{"formula": "gaseous GaMe2(StBu)", "case": "name: (tert-butanethiolato)dimethylgallium", "xc": "binary-encounter-Bethe (BEB) theory on G0W0 levels//ωB97X-D3(BJ)", "remark": "not checked against measurements", "electron-impact TICS at 70 eV [Å²]": 25.7, "electron-impact TICS at 100 eV [Å²]": 24.7, "electron-impact TICS at 200 eV [Å²]": 19.4, "electron-impact TICS at 500 eV [Å²]": 11.4, "electron-impact TICS at 1000 eV [Å²]": 6.99}
{"formula": "gaseous InCl2(OPh)", "case": "name: dichloro(phenoxo)indium", "xc": "binary-encounter-Bethe (BEB) theory on G0W0 levels//ωB97X-D3(BJ)", "remark": "not checked against measurements", "electron-impact TICS at 70 eV [Å²]": 25.7, "electron-impact TICS at 100 eV [Å²]": 25.1, "electron-impact TICS at 200 eV [Å²]": 20.2, "electron-impact TICS at 500 eV [Å²]": 12.0, "electron-impact TICS at 1000 eV [Å²]": 7.34}